Al₃Cu₂IrY₃ (P6̄2m) by r²SCAN => occupation n_4d per Y atom 2.1, barycentre of the filled part of the Y 4d band referenced to the Fermi energy -2.13 eV, occupation n_5d per Ir atom 8.1, barycentre of the filled part of the Ir 5d band referenced to the Fermi energy -2.83 eV, occupation n_3d per Cu atom 9.7, barycentre of the filled part of the Cu 3d band referenced to the Fermi energy -3.36 eV